Calculated properties

Within HSE, Tm2O3 (space group Ia-3) is found to have a formation energy of -3.80 eV per atom. In the lab, Tm2O3 (Ia-3) shows a formation enthalpy of -1888.7 kJ/mol (cubic, 298 K).
Sc4InGe3O4 (space group P-4m2) was studied in r²SCAN, where its formation energy equals -2.22 eV per atom.
Li5CuO3 (space group P3m1) was studied in r2SCAN+U, where its formation energy equals -1.70 eV per atom.
BeAl2SiN4 (space group I-42m) was studied in HSE, where its formation energy equals -1.36 eV per atom.